Q: What does r2SCAN molecular dynamics give for the recoil ejection of MgF4 from the surface of MgO(100), initially bare, with O swapped for 2 F at 2.8 nm⁻² (kick along the outward normal to the group MgF4 as a whole with ligands that it shared with its neighbours, which has 4 F-Mg bonds to the surface and whose Mg is outermost, 1.41 nm² cell at 0 K) (remark: not checked against measurements; the fragment may still share charge with the slab where its flight was stopped)?
A: The outward kinetic energy left to the MgF4 once it has escaped (estimated after a recoil of 17.76 eV) is 0.81 eV.